Calculated properties

With RPBE, we obtain for the NH2 adsorption complex on clean Rh(111) (adsorbed without dissociation, 1.01/nm²) a shortest bond length between an N atom of the adsorbate and an Rh atom of the surface of 2.08 angstrom.